{"formula": "SbSeI", "sg": "P3m1", "xc": "r2SCAN+rVV10", "lowest optical phonon frequency at Γ [cm^-1]": 67, "max. Gamma-point phonon frequency (incl. LO/TO splitting) [cm^-1]": 202, "mean infrared-active phonon frequency [cm^-1]": 73}
{"formula": "SnICl", "sg": "P21/m", "xc": "r2SCAN+rVV10", "lowest optical phonon frequency at Γ [cm^-1]": 23, "max. Gamma-point phonon frequency (incl. LO/TO splitting) [cm^-1]": 268, "lowest principal static relative permittivity": 7.43}
{"formula": "BeInO4P", "sg": "Pna21", "xc": "r2SCAN+rVV10", "lowest optical phonon frequency at Γ [cm^-1]": 38, "max. Gamma-point phonon frequency (incl. LO/TO splitting) [cm^-1]": 1162, "mean infrared-active phonon frequency [cm^-1]": 63}
{"formula": "Cl4GeZn", "sg": "P21/c", "xc": "r2SCAN+D4", "lowest optical phonon frequency at Γ [cm^-1]": 26, "max. Gamma-point phonon frequency (incl. LO/TO splitting) [cm^-1]": 330, "lowest principal static relative permittivity": 7.33}
{"formula": "CsPdTlAs2", "sg": "Cmcm", "xc": "r2SCAN+rVV10", "lowest optical phonon frequency at Γ [cm^-1]": 28, "max. Gamma-point phonon frequency (incl. LO/TO splitting) [cm^-1]": 285}
{"formula": "tetragonal thallium monosulfide", "sg": "I4/mcm", "xc": "r2SCAN+rVV10", "lowest optical phonon frequency at Γ [cm^-1]": 12, "max. Gamma-point phonon frequency (incl. LO/TO splitting) [cm^-1]": 304}
{"formula": "AgBi2Se3Cl", "sg": "P21/m", "xc": "r2SCAN+rVV10", "lowest optical phonon frequency at Γ [cm^-1]": 24, "max. Gamma-point phonon frequency (incl. LO/TO splitting) [cm^-1]": 197}
{"formula": "BiLiS2", "sg": "C2/m", "xc": "r2SCAN+rVV10", "lowest optical phonon frequency at Γ [cm^-1]": 58, "max. Gamma-point phonon frequency (incl. LO/TO splitting) [cm^-1]": 319, "mean infrared-active phonon frequency [cm^-1]": 63}
{"formula": "Cs2HfS3", "sg": "Cmcm", "xc": "r2SCAN+rVV10", "lowest optical phonon frequency at Γ [cm^-1]": 38, "max. Gamma-point phonon frequency (incl. LO/TO splitting) [cm^-1]": 409}
{"formula": "Bi2Cl2O3Zn", "sg": "Pnma", "xc": "r2SCAN+D4", "lowest optical phonon frequency at Γ [cm^-1]": -45, "max. Gamma-point phonon frequency (incl. LO/TO splitting) [cm^-1]": 736}
{"formula": "CuGe2P3", "sg": "Cc", "xc": "r2SCAN+rVV10", "lowest optical phonon frequency at Γ [cm^-1]": 80, "max. Gamma-point phonon frequency (incl. LO/TO splitting) [cm^-1]": 410}
{"formula": "BaHSI", "sg": "P63mc", "xc": "r2SCAN+rVV10", "lowest optical phonon frequency at Γ [cm^-1]": 34, "max. Gamma-point phonon frequency (incl. LO/TO splitting) [cm^-1]": 2685, "mean infrared-active phonon frequency [cm^-1]": 86}
{"formula": "Br4Na2Zn", "sg": "I-42m", "xc": "r2SCAN+rVV10", "lowest optical phonon frequency at Γ [cm^-1]": 25, "max. Gamma-point phonon frequency (incl. LO/TO splitting) [cm^-1]": 245, "mean infrared-active phonon frequency [cm^-1]": 47}
{"formula": "lead tellurite", "sg": "P21/c", "xc": "r2SCAN+rVV10", "lowest optical phonon frequency at Γ [cm^-1]": 33, "max. Gamma-point phonon frequency (incl. LO/TO splitting) [cm^-1]": 745, "lowest principal static relative permittivity": 17.08}
{"formula": "CsLiHfZrS5", "sg": "Cm", "xc": "r2SCAN+rVV10", "lowest optical phonon frequency at Γ [cm^-1]": 30, "max. Gamma-point phonon frequency (incl. LO/TO splitting) [cm^-1]": 422}
{"formula": "CaF3Na", "sg": "R3c", "xc": "r2SCAN+rVV10", "lowest optical phonon frequency at Γ [cm^-1]": 155, "max. Gamma-point phonon frequency (incl. LO/TO splitting) [cm^-1]": 497}
{"formula": "Ge2PoI2", "sg": "R3m", "xc": "r2SCAN+rVV10", "lowest optical phonon frequency at Γ [cm^-1]": 22, "max. Gamma-point phonon frequency (incl. LO/TO splitting) [cm^-1]": 194, "mean infrared-active phonon frequency [cm^-1]": 40}
{"formula": "H4TaV3", "sg": "C2/m", "xc": "DFT-PBEsol", "lowest optical phonon frequency at Γ [cm^-1]": 153, "highest zone-centre vibrational wavenumber excluding the longitudinal-optical (LO) shift [cm^-1]": 1627, "frequency ω for in-phase motion of hydrogen and its periodic copies [cm^-1]": 1389}
{"formula": "thallium tetrachloroaurate", "sg": "C2/c", "xc": "r2SCAN+rVV10", "lowest optical phonon frequency at Γ [cm^-1]": 24, "max. Gamma-point phonon frequency (incl. LO/TO splitting) [cm^-1]": 360}
{"formula": "GeSe3Sn", "sg": "Cmc21", "xc": "r2SCAN+rVV10", "lowest optical phonon frequency at Γ [cm^-1]": 15, "max. Gamma-point phonon frequency (incl. LO/TO splitting) [cm^-1]": 309}
{"formula": "PbBrF", "sg": "P4/nmm", "xc": "r2SCAN+rVV10", "lowest optical phonon frequency at Γ [cm^-1]": 44, "max. Gamma-point phonon frequency (incl. LO/TO splitting) [cm^-1]": 346, "lowest principal static relative permittivity": 21.36}
{"formula": "CaNaSb", "sg": "P-62m", "xc": "r2SCAN+rVV10", "lowest optical phonon frequency at Γ [cm^-1]": 72, "max. Gamma-point phonon frequency (incl. LO/TO splitting) [cm^-1]": 228}
{"formula": "Th2GeN2Te2", "sg": "R-3m", "xc": "r2SCAN+rVV10", "lowest optical phonon frequency at Γ [cm^-1]": 65, "max. Gamma-point phonon frequency (incl. LO/TO splitting) [cm^-1]": 610, "mean infrared-active phonon frequency [cm^-1]": 121}
{"formula": "AlI3Li2Te", "sg": "Cm", "xc": "r2SCAN+rVV10", "lowest optical phonon frequency at Γ [cm^-1]": 30, "max. Gamma-point phonon frequency (incl. LO/TO splitting) [cm^-1]": 393, "mean infrared-active phonon frequency [cm^-1]": 83}
{"formula": "potassium azide", "sg": "R-3m", "xc": "r2SCAN+rVV10", "lowest optical phonon frequency at Γ [cm^-1]": 126, "max. Gamma-point phonon frequency (incl. LO/TO splitting) [cm^-1]": 2233}
{"formula": "tellurite (tellurium dioxide)", "xc": "r2SCAN+D4", "lowest optical phonon frequency at Γ [cm^-1]": 28, "max. Gamma-point phonon frequency (incl. LO/TO splitting) [cm^-1]": 776, "lowest principal static relative permittivity": 7.90}
{"formula": "Se11Ta2Tl4", "sg": "P-1", "xc": "r2SCAN+rVV10", "lowest optical phonon frequency at Γ [cm^-1]": 20, "max. Gamma-point phonon frequency (incl. LO/TO splitting) [cm^-1]": 288}
{"formula": "CrCuF6", "sg": "R-3", "xc": "r2SCAN+U", "lowest optical phonon frequency at Γ [cm^-1]": 170, "highest zone-centre vibrational wavenumber excluding the longitudinal-optical (LO) shift [cm^-1]": 534}
{"formula": "YGaS2", "sg": "R-3m", "xc": "r2SCAN+rVV10", "lowest optical phonon frequency at Γ [cm^-1]": 52, "max. Gamma-point phonon frequency (incl. LO/TO splitting) [cm^-1]": 308, "mean infrared-active phonon frequency [cm^-1]": 74}
{"formula": "Pb2SnClF5", "sg": "Cm", "xc": "r2SCAN+rVV10", "lowest optical phonon frequency at Γ [cm^-1]": 29, "max. Gamma-point phonon frequency (incl. LO/TO splitting) [cm^-1]": 415, "lowest principal static relative permittivity": 18.64}
{"formula": "CdK4Sb2", "sg": "R-3m", "xc": "r2SCAN+rVV10", "lowest optical phonon frequency at Γ [cm^-1]": 26, "max. Gamma-point phonon frequency (incl. LO/TO splitting) [cm^-1]": 232}
{"formula": "scandium oxyfluoride", "sg": "Pmmn", "xc": "r2SCAN+rVV10", "lowest optical phonon frequency at Γ [cm^-1]": -88, "max. Gamma-point phonon frequency (incl. LO/TO splitting) [cm^-1]": 769}